Calculated properties

Formula & Symmetry & Case & Method & Remark & Result \\
\hline
Fe2AlSi (iron aluminum silicide) & P4/mmm & (1 1 0) face, slab thickness = 15.7 Å & PBEsol+DMFT & - & largest lasting moment of a d shell in the paramagnet 1.027 μB; largest instantaneous moment of a d shell 1.916 μB; mass enhancement of the quasiparticles 1.757 \\
CsK4H5 (cesium potassium hydride) & C2/m & (1 0 0) face, slab thickness = 11.7 Å & GGA-PBEsol & - & ionization potential 3.74 eV \\
Sn4Ge11Si & P3m1 & neutral Ge-on-Sn antisite (site 1 of 4), 48-atom cell, from the pure elements & r²SCAN & - & defect formation energy -0.21 eV \\
CdHgMg2Se2Te2 & P1 & - & WC & - & energy of formation -0.67 eV per atom \\
FeCoNi3 & Cmcm & (110) surface, 13.8 Å film & LDA & - & net moment 1.25 μB per atom \\
intermetallic Pd2Au2Al(1 0 1) surface & I4/mmm & slab thickness = 8.6 Å & r²SCAN & - & density of states within about 0.2 eV of the Fermi level 0.324 states/eV per atom \\
NbWMo2Te8 (niobium tungsten molybdenum telluride) & P-6m2 & I_Te defect (site 4 of 4), sublattice concentration 1/32 & optB88-vdW & doubtful: the cells may differ in a second way, such as a distortion that only some of them made, so their differences needn't come from the stated change & density of states within about 0.4 eV of the Fermi level 0.359 states/eV per atom \\
intermetallic MgHfZrZn & P4mm & W_Hf defect, sublattice concentration 1/8 & optB88-vdW & - & density of states within about 0.4 eV of the Fermi level 0.719 states/eV per atom \\
MgCd2Zn3S6 (magnesium cadmium zinc sulfide) & P31m & - & GGA-PBEsol & - & bulk modulus 67 GPa \\
IrPd3Al4 & R3 & neutral Al vacancy (next to 6 Al, 1 Ir and 6 Pd), 32-atom cell, from the pure elements & HSE & doubtful: it includes the strain energy of another functional's geometry & defect formation energy 2.95 eV \\
intermetallic VMnRuZn & F-43m & - & BEEF-vdW & doubtful & density of states within about 0.2 eV of the Fermi level 0.757 states/eV per atom; mean Fermi velocity 2.057 10⁵ m/s; spin polarisation near the Fermi level -81.33 %; largest spin moment on one atom 2.615 μB \\
intermetallic BaCu & R-3m & Y_Ba defect, sublattice concentration 1/14 & BEEF-vdW & doubtful: it includes the strain energy of another functional's geometry & substitution energy 0.51 eV \\
Fe2Ge (iron germanide) & - & (110) slab, thickness ~11 Å, Co replacing the outermost Fe atoms & PBEsol+DMFT & - & largest lasting moment of a d shell in the paramagnet 1.591 μB; largest instantaneous moment of a d shell 2.211 μB \\
UWB4 (uranium tungsten boride) & Cmmm & - & LDA & doubtful & energy of formation -0.49 eV per atom \\
Cu3SSe3Ta & R3m & - & r²SCAN & - & hole mass (harmonic mean over directions) 0.647 m_e; shear modulus (Hill average) 24.40 GPa; Young's modulus (Hill average) 60.45 GPa; elastic constant C11 71.77 GPa; elastic constant C12 21.27 GPa; elastic constant C13 24.55 GPa \\
Ca3Ag2Ge4 (calcium silver germanide) & C2/m & (0 1 0) face, slab thickness = 6.5 Å & GGA-PBEsol & - & density of states within about 0.2 eV of the Fermi level 0.484 states/eV per atom \\